Calculated properties

| crystal | case | method | remark | result |
|---|---|---|---|---|
| amorphous Ga-Zn-O with Ga:Zn = 5:1 | Ga atom (bonded to 4 O; 3.37 Å from the defect) at interstitial H (charge -1; as H on metal; nearest metals Ga at 1.7 Å, Ga at 1.9 Å, Ga at 2.7 Å, Ga at 3.3 Å and Ga at 3.4 Å) | LAK on r2SCAN geometries | such values missed their lab check; a learned potential made the glass; usually not the lowest form at this charge; the sign means little, as η is near 1 | ⁷¹Ga C_Q 9.4 MHz |
| amorphous mixed oxide of indium, gallium and zinc in the atomic proportions 3:2:1 | Ga atom (bonded to 4 O; 3.41 Å from the defect) at an O vacancy (charge 0; the missing O was bonded to 1 In, 1 Ga and 1 Zn; nearest metals Zn at 1.5 Å, Ga at 1.7 Å, In at 2.5 Å, In at 3.1 Å and Ga at 3.4 Å) | DFT (r2SCAN) | such values missed their lab check; a learned potential made the glass | ⁷¹Ga C_Q -20.6 MHz; η (EFG) 0.22 |